Computed values

Compound	System	Theory	Remark	Incorporation energy (negative if favourable) [eV]
clean InAs(110)	reaction N (adatom) + As (top layer) → N (top layer) + As (adatom) (incorporation of an adatom), 1.57 nm² cell	RPBE//r2SCAN+rVV10	not checked against measurements; includes a rearrangement of the surface	-0.12
clean Si(001)-2x1, Sb top layer	reaction N (adatom) + Sb (top layer) → N (top layer) + Sb (adatom) (incorporation of an adatom), 2.36 nm² cell	rev-vdW-DF2//r2SCAN+rVV10	not checked against measurements; includes a rearrangement of the surface	-2.20
clean Si(001)-2×1, strained by +3.0% in its plane	reaction Te (adatom) + Si (top layer) → Te (top layer) + Si (adatom) (incorporation of an adatom), 2.51 nm² cell	rev-vdW-DF2//r2SCAN+rVV10	not checked against measurements; includes a rearrangement of the surface	0.37
InAs(110) surface without adsorbates	reaction Te (adatom) + As (top layer) → Te (top layer) + As (adatom) (incorporation of an adatom), 1.57 nm² cell	HSE06-D3(BJ)//r2SCAN+rVV10	not checked against measurements	0.11